Calculated properties

When an O atom (bonded to 1 In and 2 Ga; 3.71 Å from the defect) at an O vacancy (charge +2; the missing O was bonded to 1 In and 3 Ga; nearest metals In at 2.0 Å, Ga at 2.2 Å, Ga at 2.4 Å, Ga at 2.8 Å and Ga at 3.3 Å) in amorphous In-Ga mixed oxide with a molar In-to-Ga ratio of 1:5 is calculated with HSE06 on r²SCAN geometries (remark: such values missed their lab check; a learned potential made the glass; includes a lasting rearrangement of the glass), the ¹⁷O C_Q is 5.23 MHz. We ran HSE06 on r²SCAN geometries on an O atom (bonded to 3 Ga; 3.77 Å from the defect) at interstitial H (charge -1; as a hydroxyl; nearest metals Ga at 2.5 Å, Ga at 2.5 Å, Zn at 2.6 Å, Zn at 2.7 Å and Ga at 3.1 Å) in amorphous Ga-Zn mixed oxide with a molar Ga-to-Zn ratio of 2:1 (remark: such values missed their lab check; a learned potential made the glass; metals trap two of the electrons, and in HSE06 such forms are almost never as stable as charge +1; includes a lasting rearrangement of the glass) and found that its ¹⁷O C_Q is 6.96 MHz. We ran r²SCAN on an O atom (bonded to 1 In, 1 Ga and 1 Zn; 1.96 Å from the defect) at interstitial H (charge +1; as a hydroxyl; nearest metals Zn at 2.5 Å, In at 2.6 Å, In at 2.9 Å, In at 3.1 Å and Ga at 3.2 Å) in In-Ga-Zn oxide (amorphous, 4:2:3 metal atomic ratio) (remark: such values missed their lab check; a learned potential made the glass) and found that its ¹⁷O C_Q is 4.01 MHz and its quadrupolar asymmetry parameter η_Q is 0.73. When an O atom (neighbours Zn at 1.99 Å (which has 4 O), In at 2.12 Å (6 O), In at 2.16 Å (5 O), In at 2.34 Å (5 O); 2.47 Å from the defect) at interstitial H (charge -1; as H on metal; nearest metals In at 1.9 Å, In at 2.1 Å, In at 2.9 Å, In at 3.2 Å and In at 3.7 Å) in In-Ga-Zn oxide (amorphous, 3:1:1 metal atomic ratio) is calculated with r²SCAN (remark: such values missed their lab check; a learned potential made the glass; usually not the lowest form at this charge; includes a lasting rearrangement of the glass), the ¹⁷O C_Q is 4.49 MHz and the quadrupolar asymmetry parameter η_Q is 0.06. We ran LAK on r²SCAN geometries on an O atom (of a hydroxyl; neighbours Zn at 1.98 Å (which has 4 O), Zn at 2.03 Å (4 O), In at 2.31 Å (4 O); H at 1.000 Å; 1.0 Å from the defect) at interstitial H (charge -1; as a hydroxyl; nearest metals Zn at 2.5 Å, Ga at 2.6 Å, Zn at 2.6 Å, Ga at 2.8 Å and In at 2.8 Å) in non-crystalline InGaZnO4 formed by cooling at 270 kelvin per picosecond (remark: such values missed their lab check; a learned potential made the glass; it may ionize in a larger cell; metals trap two of the electrons, and in HSE06 such forms are almost never as stable as charge +1) and found that its ¹⁷O C_Q is -4.25 MHz and its quadrupolar asymmetry parameter η_Q is 0.74. When an O atom (bonded to 3 In and 1 Zn at 2.05 to 2.28 Å) in amorphous In-Zn mixed oxide with a molar In-to-Zn ratio of 2:1 (pristine, quenched model 1) is calculated with r²SCAN (remark: such values missed their lab check; a learned potential made the glass), the ¹⁷O C_Q is -3.55 MHz and the quadrupolar asymmetry parameter η_Q is 0.86. We ran HSE06 on r²SCAN geometries on an O atom (bonded to 1 In, 2 Ga and 1 Zn; to 2 In, 1 Ga and 1 Zn without the defect; 3.31 Å from the defect) at interstitial H (charge -1; as a hydroxyl; nearest metals Zn at 2.4 Å, Ga at 2.5 Å, In at 2.7 Å, In at 2.7 Å and In at 2.7 Å) in amorphous In-Ga-Zn oxide (In:Ga:Zn = 2:1:3) (remark: such values missed their lab check; a learned potential made the glass; metals trap two of the electrons, and in HSE06 such forms are almost never as stable as charge +1; includes a lasting rearrangement of the glass) and found that its ¹⁷O C_Q is 4.25 MHz. When an O atom (bonded to 3 In; 3.04 Å from the defect) at interstitial H (charge -1; as a hydroxyl; nearest metals Ga at 2.3 Å, In at 2.4 Å, Ga at 2.6 Å, Zn at 2.6 Å and In at 2.6 Å) in In-Ga-Zn oxide (amorphous, 1:2:1 metal atomic ratio) is calculated with r²SCAN (remark: such values missed their lab check; a learned potential made the glass; metals trap two of the electrons, and in HSE06 such forms are almost never as stable as charge +1; includes a lasting rearrangement of the glass), the ¹⁷O C_Q is 5.14 MHz and the quadrupolar asymmetry parameter η_Q is 0.51. When an O atom (bonded to 4 In; 2.99 Å from the defect) at interstitial H (charge -1; as H on metal; nearest metals In at 1.8 Å, In at 1.9 Å, Ga at 2.8 Å, In at 3.4 Å and Ga at 3.5 Å) in amorphous In-Ga-Zn oxide (In:Ga:Zn = 2:1:1) is calculated with HSE06 on r²SCAN geometries (remark: such values missed their lab check; a learned potential made the glass; usually not the lowest form at this charge; the sign means little, as η is near 1), the ¹⁷O C_Q is 2.13 MHz. When an O atom (bonded to 2 In, 1 Ga and 1 Zn; 3.67 Å from the defect) at an O vacancy holding one H (charge +1; as H on metal; the missing O was bonded to 1 In and 3 Zn; nearest metals Zn at 1.7 Å, Zn at 1.9 Å, In at 2.2 Å, Zn at 2.5 Å and Ga at 3.6 Å) in In-Ga-Zn oxide (amorphous, 1:1:4 metal atomic ratio) is calculated with r²SCAN (remark: such values missed their lab check; a learned potential made the glass), the ¹⁷O C_Q is -3.00 MHz and the quadrupolar asymmetry parameter η_Q is 0.43. We ran HSE06 on r²SCAN geometries on an O atom (bonded to 2 In, 1 Ga and 1 Zn; 2.98 Å from the defect) at an O vacancy holding one H (charge +1; as H on metal; the missing O was bonded to 1 In, 1 Ga and 2 Zn; nearest metals Zn at 2.0 Å, Zn at 2.0 Å, In at 2.2 Å, Ga at 2.5 Å and Zn at 3.4 Å) in In-Ga-Zn oxide (amorphous, 1:1:2 metal atomic ratio) (remark: such values missed their lab check; a learned potential made the glass; the sign means little, as η is near 1) and found that its ¹⁷O C_Q is 2.53 MHz. When an O atom (bonded to 4 Ga at 1.84 to 2.28 Å) in In-Ga-Zn oxide (amorphous, 1:4:1 metal atomic ratio) (pristine, quenched model 1) is calculated with LAK on r²SCAN geometries (remark: such values missed their lab check; a learned potential made the glass), the ¹⁷O C_Q is 4.16 MHz.